First-principles data

crystal & space group & system & functional & lowest optical phonon at the zone centre (negative if imaginary) [cm⁻¹] \\
\hline
WVSi2 & Pmc21 & - & SevenNet-0 (machine-learned potential) & 85.83 \\
MoSeTe & No. 186 & - & PBE+D3(BJ) & 31.32 \\
InScNP & No. 156 & +1.5% biaxial strain in the (0001) plane & DFT-PBE & 95.33 \\
Ga2BAs3 & No. 44 & - & MACE-MPA-0 (machine-learned potential) & 80.55 \\
Sn3Si2GeO12 & No. 3 & - & rigid-ion Morse (force field) & 46.72 \\
Cu6S3SeTe2 & No. 156 & - & PET-OMat-S (machine-learned potential) & 23.69 \\
ordered Ge0.25Si0.75 & No. 156 & +2.4% biaxial strain in the (0001) plane & PW91 & 85.69 \\
RuCoSi4 & No. 166 & - & SevenNet-l3i5 (machine-learned potential) & 131.7 \\